Crystal & Symmetry & Functional & net spin moment [μB/atom] \\
\hline
thallium ytterbium sulfide TlYbS$_{2}$ & R$\bar{3}$m, rhombohedral & r²SCAN & 0.00 \\
orthorhombic PdSe$_{2}$ & Pbca, orthorhombic & r2SCAN+rVV10 & 0.00 \\
Na2AgTl & Cmcm & r²SCAN & 0.00 \\
sodium gold hydride Na$_{2}$AuH$_{3}$ & R$\bar{3}$m, rhombohedral & r²SCAN & 0.00 \\
Cu$_{3}$Ge$_{4}$O$_{12}$Tc & R$\bar{3}$, rhombohedral & r²SCAN & 0.00 \\
bismuth cadmium fluoride BiCdF$_{6}$ & R$\bar{3}$, rhombohedral & r²SCAN & 0.00 \\
magnesium scandium aluminum oxide MgScAlO$_{4}$ & P2/m, monoclinic & GGA-PBE & 0.00 \\
zinc indium iodide ZnIn$_{2}$I$_{4}$ & P2$_{1}$, monoclinic & r2SCAN+rVV10 & 0.00 \\
zinc tungsten oxide ZnWO$_{4}$ & F$\bar{4}$3m, cubic & r²SCAN & 0.00 \\
Al$_{2}$B$_{2}$CaO$_{7}$ & R$\bar{3}$c, rhombohedral & r²SCAN & 0.00 \\
AgHgITe & Pmma, orthorhombic & HSE06+D3 & 0.00 \\
Cs5AuSe2 & P4/nmm & r²SCAN & 0.00 \\
cesium cadmium gold sulfide CsCdAuS$_{2}$ & Cmme, orthorhombic & r2SCAN+rVV10 & 0.00 \\
niobium rhodium antimonide NbRhSb & P6$_{3}$mc, hexagonal & GGA-PBE & 0.00 \\
silver scandium selenide AgScSe$_{2}$ & Pccn, orthorhombic & r2SCAN+rVV10 & 0.00 \\
calcium manganese oxide CaMn$_{2}$O$_{4}$ & I4$_{1}$/a, tetragonal & r2SCAN+U+rVV10 & 0.00 \\
VFeCo2 & Fm-3m & r²SCAN & 1.65 \\
double perovskite Ca2FeOsO6 & P21/c & r²SCAN & 0.20 \\
yttrium tantalum boride YTa$_{4}$B$_{4}$ & Immm, orthorhombic & GGA-PBE & 0.00 \\
silver mercury iodide AgHgI & F$\bar{4}$3m, cubic & HSE06+D3 & 0.00 \\
CdSeO4·H2O & P21/c & r²SCAN & 0.00 \\
hexagonal Mg$_{2}$Ni & - & r²SCAN & 0.00 \\
lithium molybdenum sulfide Li$_{2}$Mo$_{3}$S$_{4}$ & P1, triclinic & GGA-PBE & 0.00 \\
zinc hafnium nitride ZnHfN$_{2}$ & P6$_{3}$mc, hexagonal & r2SCAN+rVV10 & 0.00 \\
K2CoGeO4 & I-4 & r2SCAN+U & 0.38 \\
potassium nickel phosphide K$_{2}$NiP$_{2}$ & Pnma, orthorhombic & r²SCAN & 0.00 \\
BrIIn$_{2}$ & Amm2, orthorhombic & r2SCAN+rVV10 & 0.00 \\
silver yttrium fluoride AgYF$_{4}$ & I4/mcm, tetragonal & r²SCAN & 0.00 \\
lutetium zirconium nickel phosphide LuZrNi$_{2}$P$_{2}$ & P6$_{3}$/mmc, hexagonal & r²SCAN & 0.00 \\
I$_{2}$O$_{5}$ & P$\bar{1}$, triclinic & r2SCAN+D3 & 0.00 \\
CsNaTe & P4/nmm & GGA-PBE & 0.00 \\
Ca$_{4}$S$_{3}$Se & Cmmm, orthorhombic & r2SCAN+rVV10 & 0.00 \\